DFT results

- hydroxyl-terminated alpha-Al2O3(1-102) with 4.1 terminal and 4.1 bridging OH groups per square nanometer, surface Al atom (bonded to 5 O, and to Cl of the adsorbate; 1.6 Å below the adsorbate-free surface's top heavy atom) beside reacted HCl (split into Cl (on Al) and H (on O)), θ = 0.82 nm⁻²: HSE06 ΔSCF on r²SCAN+rVV10 geometries (remark: its lab check passed, but had no case like this; its calibration, in a metal, may not carry over; other products may be lower) Al 2p3/2 core-level binding energy (CLBE, from the surface's pre-adsorption vacuum level, aligned to one measured peak) 79.35 eV